Calculated properties

AgBr9 [C2, #5]; r2SCAN+rVV10; volume 29.6 Å³/atom
Ag2PbGeSe4 [I222, #23]; DFT-HSE06; calculated band gap 0.69 eV